formula	symmetry	theory	result
tetragonal ScPd<sub>4</sub>CuGa<sub>2</sub>	P4/mmm, tetragonal	r2SCAN	ω<sub>p</sub> 5.32 eV; square root of the mean-square Fermi velocity 5.85 ×10⁵ m/s; resistivity–mean free path product (ρλ) 10.7 ×10⁻¹⁶ Ω m²; ω<sub>p</sub>,min 4.20 eV; ħω_p (max) 5.80 eV; ρλ product along the best axis 9.11 ×10⁻¹⁶ Ω m²
monoclinic Rb<sub>2</sub>Sc<sub>2</sub>NpTe<sub>6</sub>	C2/m, monoclinic	r2SCAN+rVV10	magnetization M 0.0 μ_B/atom
Ti2Ta2Zn	Fmmm	r2SCAN	calculated energy gap 0.0 eV
triclinic C<sub>16</sub>H<sub>17</sub>IO<sub>3</sub>	P-1, triclinic	r2SCAN+rVV10	formation energy -0.1 eV per atom
CsCrUS4	P-1	r2SCAN+rVV10	density of states effective mass for electrons 3.8 m_0; effective conduction band density of states (300 K) 1.8e+20 per cm³; energy of the next same-spin conduction band above the lowest conduction band 0.02 eV; E<sub>CBM</sub>(opposite spin) − E<sub>CBM</sub> 0.94 eV; valence-band hole effective mass 5.9 m_0; density-of-states mass m<sub>d</sub>* for holes 7.2 m_0
tetragonal Pd<sub>2</sub>PtAl<sub>3</sub>	P4/mmm, tetragonal	r2SCAN	intensity reflection coefficient at 450 nm 35 %; intensity reflection coefficient at 550 nm 30 %; intensity reflection coefficient at 633 nm 80 %; intensity reflection coefficient at 650 nm 84 %
triclinic V<sub>2</sub>OF<sub>5</sub>	P1, triclinic	HSE06	size of the largest magnetic moment inside any vanadium atomic sphere 1.49 μB; size of the largest magnetic moment inside any oxygen atomic sphere 0.17 μB
La6RhIrPt2	R3	r2SCAN	intensity reflection coefficient at 450 nm 41 %; intensity reflection coefficient at 550 nm 45 %; intensity reflection coefficient at 633 nm 48 %; intensity reflection coefficient at 650 nm 49 %
hexagonal NbVGaC	P6<sub>3</sub>mc, hexagonal	r2SCAN	ρ × λ (worst axis) 23.8 ×10⁻¹⁶ Ω m²
orthorhombic CaCd<sub>3</sub>O<sub>4</sub>	Cmmm, orthorhombic	HSE06	calculated direct band gap 1.59 eV; bandgap calculated with spin–orbit coupling (SOC) 1.59 eV
monoclinic Nb<sub>3</sub>Sb(PO<sub>4</sub>)<sub>6</sub>	Pc, monoclinic	r2SCAN + SOC	spin splitting ΔE<sub>VB</sub> 0.00 meV; spin-orbit-induced spin splitting in the conduction band 19 meV; conduction band spin splitting parameter α<sub>c</sub> 0.18 eV Å
cubic LuRu	Pm-3m, cubic	r2SCAN	elastic tensor component C<sub>11</sub> 240 GPa; elastic tensor component C<sub>12</sub> 84.3 GPa; elastic tensor component C<sub>44</sub> 45.7 GPa
La3Pt2Ga3	P-62m	r2SCAN	real dielectric function ε<sub>1</sub>(633 nm) -11; Im(ε) at 633 nm 16
monoclinic GeAs<sub>2</sub>O<sub>4</sub>	P2<sub>1</sub>/c, monoclinic	HSE06	calculated direct band gap 4.22 eV; bandgap calculated with spin–orbit coupling (SOC) 3.97 eV
monoclinic ScV<sub>2</sub>O<sub>6</sub>	Cm, monoclinic	r2SCAN+U	V–O nearest-neighbor distance 1.64 angstrom; Sc–O nearest-neighbor distance 2.05 angstrom
tetragonal K<sub>2</sub>PtH<sub>4</sub>	P4<sub>2</sub>/mnm, tetragonal	GW (G₀W₀@r2SCAN)	calculated energy gap 5.8 eV